Calculated properties

Crystal  Symmetry  System  Theory  Remark  Result
ordered InP0.5As0.5  I-42d  -  GFN1-xTB (tight binding)  -  single-crystal elastic constant C44 26.26 GPa; Hill-averaged Poisson ratio 0.352; Vickers hardness H_V from an empirical formula 2.950 GPa; v_L (polycrystal) 4.092 km/s; transverse sound velocity v_t of the polycrystalline aggregate 1.955 km/s; elastic-constant Debye temperature T_D 217.5 K
PdPt  P4/mmm  on the lattice of PdNi  PET-OMat-S (machine-learned potential)  -  single-crystal elastic constant C44 197.2 GPa; Hill-averaged Poisson ratio 0.385; v_L (polycrystal) 5.594 km/s; transverse sound velocity v_t of the polycrystalline aggregate 2.422 km/s; elastic-constant Debye temperature T_D 344.9 K
Ca6PSbCl6  P4/mmm  -  PET-OMAD-S (machine-learned potential)  -  single-crystal elastic constant C44 18.26 GPa; Hill-averaged Poisson ratio 0.232; v_L (polycrystal) 5.227 km/s; transverse sound velocity v_t of the polycrystalline aggregate 3.088 km/s; elastic-constant Debye temperature T_D 338.7 K
YSc2GaN4  I4/mmm  -  SevenNet-l3i5 (machine-learned potential)  -  single-crystal elastic constant C44 114.3 GPa
BaSrZr2O6  P4/mmm  -  SevenNet-l3i5 (machine-learned potential)  -  single-crystal elastic constant C44 70.38 GPa; Hill-averaged Poisson ratio 0.261; v_L (polycrystal) 6.922 km/s; transverse sound velocity v_t of the polycrystalline aggregate 3.937 km/s; elastic-constant Debye temperature T_D 527.2 K
TlVCGe  R3m  -  PET-OMat-S (machine-learned potential)  -  single-crystal elastic constant C44 8.21 GPa; Hill-averaged Poisson ratio 0.449; v_L (polycrystal) 2.771 km/s; transverse sound velocity v_t of the polycrystalline aggregate 0.842 km/s; elastic-constant Debye temperature T_D 103.3 K
MgSnN2  P3m1  -  MACE-MPA-0 (machine-learned potential)  -  single-crystal elastic constant C44 50.38 GPa; Hill-averaged Poisson ratio 0.301; v_L (polycrystal) 6.189 km/s; transverse sound velocity v_t of the polycrystalline aggregate 3.302 km/s; elastic-constant Debye temperature T_D 450.4 K
CaZnPI  R3m  -  PET-MAD-S 1.6+D3(BJ) (machine-learned potential)  doubtful: it relaxed to a cell whose proportions differ from the given one's by over 8%  single-crystal elastic constant C44 1.09 GPa